First-principles data

## rhombohedral Cd₃MgSe₄ (R3m)
HSE12s results
calculated min. direct gap: 1.905 eV

## BaRh2In (R-3m)
r²SCAN+D3(BJ) results
E_form: -0.36 eV per atom